First-principles data

wurtzite AlN with Ca on 8.33% of the cation sites and Zr on 8.33% of the cation sites, (0001) film at +2% biaxial strain, one quasi-random Al40Ca4Zr4N48 cell by r2SCAN+rVV10 -> CN_eff(N) 3.7, average bond length of N 1.935 Å
solid Zr(C5H4Me)2Cl2, molecular crystal, space group Pnma, 4 formula units per primitive cell, hypothetical packing copied from the Hf analogue by PBE0-D4//rev-vdW-DF2 (remark: the same calculation in rev-vdW-DF2 missed its lab check on differences between like compounds) -> static sublimation energy without vibrational contributions 106.3 kJ mol⁻¹, molar enthalpy of sublimation at T = 298 K 101.2 kJ mol⁻¹, van der Waals (D4) contribution to the static-lattice sublimation energy 101.0 kJ mol⁻¹
gas-phase cleavage of the parent ion CHF2CHF⁺ into the fragment ion CHF2CF⁺ and atomic H, parent molecule: 1,2,2-trifluoroethyl radical by ωB97M-V//ωB97X-D3(BJ) (remark: not checked against measurements) -> dissociation energy at 0 K 4.84 eV
H + RhCl(CO)2 → HCl + Rh(CO)2 (abstraction, gas phase) by PBE0-D3(BJ)//ωB97X-D3(BJ) (remark: the same calculation in ωB97M-V missed its lab check on activation energies; the saddle lies below the separated products; part of the path wasn't followed, so the barrier may be higher) -> transition-state enthalpy at 298 K (relative to the separated reactants, doublet path) -110.3 kJ/mol
bare C54-TiSi2(001), C atom (bonded to 3 H and C; one of 4 alike) of intact adsorbed SiH2(NEt2)2, coverage 0.64 per nm² by RPBE ΔSCF on r2SCAN+rVV10 geometries (remark: not checked against measurements; the thin slab distorts; the surface is metastable, as it has a lower form; partly dissociated, with a bond stretched by over 18%) -> core-level C 1s binding-energy shift (relative to C bonded to 3 H and C in gaseous SiH2(NEt2)2, after adding the adsorbate-free surface's work function) -1.48 eV
dissociation of adsorbed Al(CH3)Br2 into adsorbed Al(CH3)Br and an adsorbed Br atom on Al-terminated γ-TiAl(110) by r2SCAN+rVV10//rev-vdW-DF2 (remark: this method puts whole depositions too far uphill; the slab's lower magnetic state isn't used) -> energy of reaction with all species adsorbed separately 0.12 eV
second intermediate along the pathway by which HF breaks the Si–O bond of Si(OH)F2-OSi(OH)3 (a cluster representing SiO2) in water, 3 further explicit waters, etchant at 1 mol/L, associative path; at this point: adduct by ωB97M-V/SMD//B3LYP-D4 -> WBI of the Si–O bond to the leaving group 0.41, IAO-derived charge of the silicon center 2.04 e, leaving-oxygen IAO charge -0.87 e
rhombohedral LaAlO3, Pt interstitial, chemical potentials referenced to the elemental phases by rev-vdW-DF2 with HSE06 band edges (remark: a lower state may be missing; not checked against measurements) -> defect formation energy E^f for a mid-gap Fermi level 7.51 eV, ground-state defect charge for EF − EV = Eg/2 2 e
gas-phase reaction Al(CH3CH(CH3)O)(CH3)2 + Si(OH)(NH2)3 → Al(OSi(NH2)3)(CH3)2 + CH3CH(CH3)OH, second reactant: a molecular model of a silanol on nitride; surface modeled: silicon nitride by ωB97X-D3(BJ) -> length of the first reactant's aluminum–oxygen bond undergoing reaction 1.70 Å, MBO of the reacting Al–O bond in reactant 1 1.14, Hirshfeld charge of Al in the first reactant 0.61 e, H–O interatomic distance for the bond undergoing reaction in the second reactant 0.96 Å, H–O Mayer bond order in the second reactant (reacting bond) 0.94
bare α-Al2O3(0001), Si atom (in C3H9OSi; bonded to O and 2 C, and to O of the surface) of reacted SiMe3(OMe) (split into C3H9OSi (on Al and O) and CH3 (on Al)), coverage 0.73 per nm² by r2SCAN ΔSCF on r2SCAN+rVV10 geometries (remark: its lab check passed, but had no case like this; other products may be lower) -> Si 2p3/2 binding energy (referenced to the vacuum level of the adsorbate-free surface, calibrated to one measured line) 107.23 eV
amorphous ternary oxide containing indium and gallium in a mole ratio of 2 to 1, O atom (neighbours In at 2.06 Å (which has 3 O), In at 2.14 Å (6 O), In at 2.18 Å (6 O); 3.71 Å from the defect) at an O vacancy (charge +1; the missing O was bonded to 4 In; nearest metals In at 2.1 Å, In at 2.2 Å, In at 2.3 Å, In at 2.7 Å and Ga at 3.6 Å) by LAK on r2SCAN geometries (remark: a learned potential made the glass; this form is never the stable one in HSE06) -> s-like net spin within the atom's PAW radius 0.003 electrons, p component of the local spin magnetization in the PAW sphere 0.054 electrons
amorphous SiO2 with 4.1 OH per nm², O atom (in a molecule with no bond to the surface; bonded to H and C; accepting an H bond from O, donating an H bond to O) of intact adsorbed BuOH, coverage 0.69 per nm² by r2SCAN+rVV10 (remark: one small patch, and a learned potential made the glass; the surface is metastable, as it has a lower form) -> O–H bond length 0.97 Å, O–C bond length 1.44 Å, H···acceptor distance of the hydrogen bond accepted from O 1.59 Å, r(H···O) as hydrogen-bond donor 1.86 Å, height along the surface normal, measured from the adsorbate-free slab's topmost heavy atom -0.6 Å
aqueous-phase Ge–Si bond scission by OH⁻ in the Ge(OSiH3)3-SiH3 model cluster for SiGe under native oxide, 3 additional explicit water molecules, 1 M etchant, associative mechanism by ωB97M-V/SMD//B3LYP-D4 (remark: this method missed its lab check) -> E_elec(RC) rel. to isolated reactants -34.7 kJ mol⁻¹, ΔE_elec of TS1 (Ge–O formation, H transfer) vs. separated reactants -34.6 kJ mol⁻¹, electronic energy of the first intermediate (adduct) relative to the separated reactants -99.6 kJ mol⁻¹, relative electronic energy of TS2 (Ge-Si scission, separated reactants as zero) 24.7 kJ mol⁻¹, electronic energy of the post-cleavage intermediate Int2 (new ligand on the central atom) relative to the separated-reactant asymptote 23.0 kJ mol⁻¹, E_elec(TS3, H transfer) − ΣE_elec(isolated reactants) 30.4 kJ mol⁻¹
aqueous-phase ligand substitution [Ni(H2O)6]²⁺ + C6H4NO2⁻ → [Ni(C6H4NO2)(H2O)4]⁺ + 2 H2O, ligand, in any protonation state: picolinate by ωB97M-V/SMD//B3LYP-D4 with 12 explicit outer waters (remark: this method missed its lab check; the method's mean absolute error on like measurements is 1.8 log units) -> log₁₀ K_bind (25 °C) 9.4, standard molar Gibbs energy of reaction at 25 °C -53.7 kJ mol⁻¹
interstitial B segregated to the NiAl(110)/3C-SiC(111) interface with Si termination of the SiC, areal solute density 1/1.16 nm⁻², commensurate 10:14 surface cells, θ = 10.9°, ε(SiC) = 1.4%, -0.6% by RPBE (remark: the same calculation in r2SCAN missed its lab check; an idealized interface, with no sites tried inside the SiC; a lower, rearranged form isn't counted) -> Rice-Wang ΔW_sep per solute, solute retained on the cleaved NiAl surface (< 0 embrittling) 0.48 eV
GaN (P63mc), extrinsic stacking fault on (0001) by HSE06 on r2SCAN geometries -> electron potential-energy step across the fault, towards the cation face -0.306 eV
α-MoTe2, Si at the Mo position by r2SCAN+rVV10 (remark: this charge state isn't settled) -> Bader charge of the Si atom in charge state +1 0.41 e
zircon-type HfSiO4, C at the O position by HSE06 -> C–Si nearest-neighbour bond length for charge -1 1.74 Å, off-centre displacement of the C atom at charge -1 0.05 Å, C–Si nearest-neighbour bond length for charge -2 1.70 Å, off-centre displacement of the C atom at charge -2 0.04 Å
reaction Mo((CH3)3CN)2(N(CH3)2)2* → Mo((CH3)3CN)(N(CH3)2)2* + (CH3)3CN* on Mo(110) precovered with 9.1 H per nm², periodic surface cell of 1.75 square nanometres by harmonic transition-state theory on RPBE//rev-vdW-DF2 (remark: may be too fast, as any rise to the separated fragments isn't counted) -> log10 of the reactive sticking coefficient at 300 °C, neglecting site blocking by the layer -16.9
CH3C(CH2)NH adsorbed on Ni/Si-terminated NiSi(111) by rev-vdW-DF2 -> total net Bader charge summed over the adsorbate atoms -1.82 e, adsorption-induced work function shift Δφ for a surface area of 1.16 nm² per adsorbate -0.53 eV, maximum harmonic vibrational wavenumber of the adsorbate 3428 cm-1
superlattice of alternating (001) layers of rock-salt MgO and BeO, 4 and 2 cation planes in turn, stress-free, space group Pmn21, pseudocubic axes a ≤ b by PBEsol (remark: the same calculation in PBEsol on the r2SCAN+rVV10 structure missed its lab check; the rock-salt cell is probably only metastable) -> ε∞ along a 3.23, electronic dielectric constant ε∞ along b 3.23, c-axis electronic dielectric constant 3.25
additional tungsten atom in the amorphous W39Si23N38 matrix, optimized from starting points in the largest free-volume pockets, avg. over sites by r2SCAN (remark: a learned potential made the glass) -> q_Bader(W) at the lowest-barrier saddle point 0.86 e, atomic volume of W from Bader analysis, saddle point of the easiest hop 15.7 Å3, m_W at the transition state (TS) of the lowest-barrier hop 0.0 Bohr magnetons, closest-atom distance from W at the transition state of the lowest-barrier diffusion hop 2.01 Å
gas-phase reaction WO(OH)4 → WO(OH)3 + OH by ωB97M(2)//PBE0-D3(BJ) (remark: not checked against measurements) -> BDE at 298 K 397.1 kJ mol⁻¹
bare TiN(100), reaction MoF6 → MoF6* (between the inhibitors) at a full inhibitor layer of aniline (bound by aniline → C6H6N* + ½ H2; 4.5 per nm²), less one molecule per cell,, 1.78 nm² cell by optB88-vdW//r2SCAN+rVV10 (remark: not checked against measurements; the top may be a constrained point on the way into the layer) -> ETS relative to the separated reactants -1.30 eV
second transition state of Ga-O bond breaking during aqueous etching of Ga2O3 with H3PO4 (modeled by the Ga(OH)2(H2O)-OGa(OH)2(H2O) cluster), 3 further explicit waters, etchant at 1 mol/L, a path on which the metal first binds the new group; at this point: Ga-O breaks by ωB97M-V/SMD//B3LYP-D4 -> WBI of the Ga–O bond to the leaving group 0.07, IAO-derived charge of the gallium center 1.40 e, leaving-oxygen IAO charge -0.86 e
reaction CrO2(OH)(g) → CrO(OH)(g) + O(g) by CCSD(T)//ωB97X-D3(BJ) (remark: not checked against measurements; some of this molecule's thresholds have a large triples correction; spin-contaminated) -> ΔE_diss(0 K) 4.98 eV
gas-phase dissociation Hmmp → CH3OCH2C(CH3)OH + CH3, parent molecule: 1-methoxy-2-methyl-2-propanol by r2SCAN-D4//ωB97X-D3(BJ) (remark: not checked against measurements) -> ΔE_diss(0 K) 3.20 eV
hydroxylated monoclinic ZrO2(-111), with 4.5 bridging OH per nm², after replacing 3.0 OH per nm² by F, 1.33 nm² cell by r2SCAN+rVV10 -> E_HOMO of the slab's top half (vs. vacuum level) -7.00 eV, lowest empty level of the top half of the slab, measured from vacuum -2.52 eV
isolated neutral Ni–Ge diatomic system, collision: head-on, energy: CM frame, electronic state: lowest found by scalar-relativistic PBE0 (remark: not checked against measurements) -> r_min at 1000 eV 0.554 Å, r_min at 3000 eV 0.3891 Å
amorphous indium gallium zinc oxide with an atomic ratio of In:Ga:Zn = 1:3:6, Ga atom (neighbours O at 1.83, 1.83 and 1.86 Å; H at 1.63 Å; nearest metal Zn at 3.02 Å; 1.63 Å from the defect) at an O vacancy holding one H (charge +1; as H on metal; the missing O was bonded to 1 Ga and 2 Zn; nearest metals Ga at 1.8 Å, Zn at 1.9 Å, Zn at 2.3 Å, Zn at 2.6 Å and Ga at 3.3 Å) by HSE06 ΔSCF on r2SCAN geometries (remark: not checked against measurements; a learned potential made the glass; without the cell's charged background, about 0.2 eV higher per unit of positive charge) -> Ga 2p chemical shift in binding energy, referenced to the average of all Ga sites in the defect-free film 0.47 eV
a-Si3N4 with 4.3 NH2/nm² and 4.3 NH/nm², C atom (in C5HF6O2, which has no bond to the surface; bonded to O and 2 C; one of 2 alike) of reacted hexafluoroacetylacetone (enol) (split into C5HF6O2 (with no bond to the surface) and H (on N)), surface concentration Γ = 0.86 nm⁻² by r2SCAN on r2SCAN+rVV10 geometries (remark: one small patch, and a learned potential made the glass; the surface is metastable, as it has a lower form; other products may be lower) -> ground-state QTAIM charge of C 0.93 e
amorphous indium gallium zinc oxide with an atomic ratio of In:Ga:Zn = 1:1:2, In atom (bonded to 6 O; 3.88 Å from the defect) at an O vacancy holding one H (charge -1; as H on metal; the missing O was bonded to 3 In and 1 Zn; nearest metals Zn at 1.9 Å, In at 2.2 Å, In at 2.6 Å, In at 3.1 Å and Zn at 3.7 Å) by r2SCAN (remark: such values missed their lab check, which had only other elements; a learned potential made the glass; metals trap two of the electrons, and in HSE06 such forms are almost never as stable as charge +1; includes a lasting rearrangement of the glass) -> ¹¹⁵In C_Q -279 MHz, quadrupolar asymmetry parameter ηQ 0.47